First-principles data

We ran rev-vdW-DF2 on a 4-atom In nanocluster on a bare rutile TiO2(110) support (without surface reaction) (remark: the same calculation in r2SCAN+rVV10 missed its lab check; a larger cell may hold a lower, longer shape; the program warned about an electronic state; depends on the slab's thickness) and found that its heaped or upright minus flat-lying energy difference is 0.70 eV.
We ran DFT-PBEsol on Nb_5 on single-layer MoSe2 (without surface reaction) (remark: the same calculation in r2SCAN+rVV10 missed its lab check; the program warned about an electronic state; the flat form isn't level) and found that its heaped or upright minus flat-lying energy difference is -1.64 eV.
We ran RPBE on a 6-atom Mn cluster on Rh(111) (unreacted with the surface) (remark: the same calculation in r2SCAN+rVV10 missed its lab check) and found that its heaped or upright minus flat-lying energy difference is 1.19 eV.